Simulation summary

GeH4 adsorbate on a bare m-HfO2(001) slab, intact molecule, surface coverage 0.95 nm^-2 | r2SCAN+rVV10 (remark: the surface is metastable, as it has a lower form; at best metastable, as a reacted form is lower in r2SCAN+rVV10) | shortest bond from adsorbate H to surface Hf: 2.26 Å | largest change in Ge-H bond length on adsorption: 0.040 Å